When an unsupported (011) nanosheet comprising 4 cationic layers of m-ZrO₂ (P21/c) (pristine surface) is calculated with r²SCAN+rVV10 (remark: not checked against measurements), the mean cation Bader charge in cation layer 1 (counted from the surface, mean of both faces) is 2.59 e and the mean cation Bader charge in cation layer 2 (counted from the surface, mean of both faces) is 2.66 e.

When a Pca2_1 HfO₂ (011) slab in vacuum (8 cation layers) (polar axis along c, 2 H₂O adsorbed on each surface per 37 Å² cell) is calculated with r²SCAN+rVV10 (remark: not checked against measurements), the mean cation Bader charge in cation layer 1 (counted from the polarization's positive face) is 2.63 e, the mean cation Bader charge in cation layer 2 (counted from the polarization's positive face) is 2.66 e, the mean cation Bader charge in cation layer 3 (counted from the polarization's positive face) is 2.65 e, the mean cation Bader charge in cation layer 4 (counted from the polarization's positive face) is 2.66 e, the mean cation Bader charge in cation layer 5 (counted from the polarization's positive face) is 2.66 e and the mean cation Bader charge in cation layer 6 (counted from the polarization's positive face) is 2.66 e.

When an unsupported (001) nanosheet comprising 6 cationic layers of m-Hf₀.₅Zr₀.₅O₂ (P21/c) (Hf and Zr on alternating planes, each surface covered with 1 HCl per 27 Å² cell) is calculated with r²SCAN+rVV10 (remark: not checked against measurements; sensitive to the arrangement of H), the mean cation Bader charge in cation layer 1 (counted from the face with the higher vacuum level) is 2.62 e, the mean cation Bader charge in cation layer 2 (counted from the face with the higher vacuum level) is 2.66 e, the mean cation Bader charge in cation layer 3 (counted from the face with the higher vacuum level) is 2.66 e, the mean cation Bader charge in cation layer 4 (counted from the face with the higher vacuum level) is 2.66 e, the mean cation Bader charge in cation layer 5 (counted from the face with the higher vacuum level) is 2.66 e and the mean cation Bader charge in cation layer 6 (counted from the face with the higher vacuum level) is 2.62 e.